Calculated properties

Formula & System & Theory & Remark & In 1s XPS binding energy shift (initial-state approximation) referenced to the mean of all In sites in the defect-free film [eV] & In 1s binding energy shift without final-state effects, relative to the same atom in the absence of the defect [eV] \\
\hline
low-density a-InGaZnO$_{4}$ model with ρ = 5.53 g·cm⁻³ & In atom (bonded to 6 O; 2.69 Å from the defect) at interstitial H (charge +1; as a hydroxyl; nearest metals Zn at 2.4 Å, Zn at 2.4 Å, Zn at 2.4 Å, Ga at 2.4 Å and In at 2.7 Å) & DFT (r2SCAN) & not checked against measurements; a learned potential made the glass; without the cell's charged background, about 0.2 eV higher per unit of positive charge; with the core hole its sign may differ & 0.42 & 0.09 \\